Calculated properties

DFT (PBEsol) predicts that N diffusion along the coincidence interface of Cu(111) with bcc Ta(110) (matched at 14:10 surface cells, rotated by 10.2°, Ta strained by 3.1% and -2.7%) (remark: the same calculation in r2SCAN missed its lab check; an idealized interface; the defect probably lies lower away from the interface) has a migration barrier of the interstitial N (along [-101]) of 1.47 eV and a migration barrier of the interstitial N (along [1-21]) of 1.47 eV.
DFT (PBEsol) gives N diffusion along the Σ5 (310)[001] symmetric tilt grain boundary in bcc Ta (remark: the same calculation in r2SCAN missed its lab check) a migration barrier of the interstitial N (along [001]) of 1.31 eV and a migration barrier of the interstitial N (along [1-30]) of 1.31 eV.
RPBE gives nitrogen diffusion along the Σ5 (210)[001] symmetric tilt grain boundary in fcc copper (remark: the same calculation in r2SCAN missed its lab check) a migration barrier of the interstitial N (along [001]) of 0.39 eV and a migration barrier of the interstitial N (along [1-20]) of 0.63 eV.